Simulation summary

Compound  Space group  Case  Functional  Result
Li2MnTeO6  C2  neutral Te-on-Li antisite (6-fold site), 30-atom supercell  DFT (r2SCAN)  net spin magnetisation per cell 10 Bohr magnetons; largest single-site spin moment (m_max) 3.330 Bohr magnetons
LaPd2O4  I4_1/a  -  PBEsol+DMFT  highest long-lived on-site d-electron moment in the paramagnetic (PM) phase 0.088 Bohr magnetons; largest equal-time local magnetic moment of any d shell 1.042 Bohr magnetons
Ca2PtO4  Pbam  F substitutional on O (next to 2 Pt), on 1 of 16 sublattice sites  DFT-PBEsol  ΔE_sub -0.28 eV
ScPt5Pd2  I4/mmm  neutral Pt-on-Pd antisite, 32-atom supercell, referenced to the pure elements  MACE-MPA-0 (machine-learned potential)  energy of formation 0.02 eV